First-principles data

a bilayer of H-MoSeTe (Te-Mo-Se from the bottom) on H-MoSeTe (Se-Mo-Te from the bottom) in AbA AbA stacking (sites lettered from the bottom, anions in capitals) was studied in HSE06-D3(BJ) on r2SCAN+rVV10 geometries (remark: not checked against measurements; sensitive to the layer spacing, which this method didn't relax), where its stacking energy relative to AbA BcB equals 152.02 meV per unit cell.